formula  system  functional  remark  result
a-SiO2 with a surface OH coverage of 4.1 per nm²  reaction O-H* + AlMe2(OiPr) → O-AlMe2* + iPrOH (AlMe2(OiPr) = isopropoxodimethylaluminium), lateral cell area: 1.45 nm²  HSE06-D3(BJ)//r2SCAN+rVV10  not checked against measurements; one patch of a glass that a learned potential made; the slab has a lower form  ΔE, separated reactants → adsorbed products -2.04 eV; ΔE_rxn (separated reactants → separated products) -1.17 eV; E_des of the gaseous product 0.87 eV
reaction Ir(C2H4)2(acac)* + H* → Ir(C2H4)2* + Hacac* on Ir(111)  Hacac: acetylacetone (enol), acac: acetylacetonate  optB88-vdW//rev-vdW-DF2  this method puts whole depositions too far uphill  reaction energy relative to isolated adsorbed species, without coadsorbate interactions -0.30 eV
H-transfer step from adsorbed CH3CNHC to the Ru(10-15) surface, CH3CNHC* → CH3CNC* + H*  -  r2SCAN+rVV10//rev-vdW-DF2  not checked against measurements  reaction energy relative to isolated adsorbed species, without coadsorbate interactions -0.10 eV
clean (111) facet of Cu  reaction toluidine → C7H8N* + H* (by N-H scission; toluidine = p-toluidine), lateral cell area: 0.88 nm²  rev-vdW-DF2//r2SCAN+rVV10  not checked against measurements  ΔE_rxn (separated reactants → adsorbed products, surface annealed) -0.37 eV
amorphous Si3N4 film surface with NH2 and NH site densities of 4.3 and 4.3 nm⁻², respectively  reaction N-H* + Ru(EtCp)2 → N-Ru(EtCp)* + EtCpH (Ru(EtCp)2 = bis(ethylcyclopentadienyl)ruthenium) at a full inhibitor layer of trichloro(propyl)silane (bound by Si(nPr)Cl3 + H* → SiC3H7Cl2* + HCl; 2.6 per nm²), lateral cell area: 1.16 nm²  HSE06-D3(BJ)//r2SCAN+rVV10  not checked against measurements; its edge-sharing tetrahedra may be unusually reactive; one patch of a glass that a learned potential made; the slab has a lower form  ΔE, separated reactants → adsorbed products 2.29 eV; ΔE_rxn (separated reactants → separated products) 2.23 eV
otherwise clean Si(001)-2×1 with an in-plane strain of −3.0%  reaction H* + H* → H2(g) (recombinative desorption) at neighbouring atoms of two dimers in one row (Si-H and Si-H), 2.22 nm² slab cell  rev-vdW-DF2//r2SCAN+rVV10  not checked against measurements; a state with two lone dangling bonds may have a lower, spin-polarized form  reaction energy ΔEr to the isolated products 1.35 eV; reaction energy ΔE before by-product desorption, products adsorbed 1.27 eV; desorption energy of the gas-phase product 0.07 eV
dissociation of adsorbed BH3 into adsorbed BH2 and H on Cl-precovered Mo(110) (5.3 Cl atoms per nm²)  simulation cell of 1.12 nm² in the surface plane  optB88-vdW//rev-vdW-DF2  not checked against measurements; the layer rearranges into a higher form than its reference, and a lower one may exist  reaction energy relative to isolated adsorbed species, without coadsorbate interactions -0.26 eV
reaction NH3* + Cl* → NH2* + HCl* on the Al/Ir-terminated IrAl(110) surface  -  r2SCAN+rVV10//rev-vdW-DF2  not checked against measurements  reaction energy relative to isolated adsorbed species, without coadsorbate interactions 1.33 eV